formula	system	functional	remark	solution energy (taking up rock-salt MgO and giving off monoclinic HfO2) [eV per Mg]	change on doping in the vacuum-level step (face near the dopants minus far face) [eV]
free-standing HfO₂ slab (parent phase: tetragonal P42/nmc, orientation: (101), cation layers: 6)	Miller indices based on a 3.6 × 3.6 × 5.2 Å unit cell, unpassivated, 1 Mg_Hf + 1 V_O per 45 Å² cell, Mg in the first subsurface cation layer	PBEsol on r²SCAN+rVV10 geometries	not checked against measurements; the doped film is only metastable	0.354	-0.62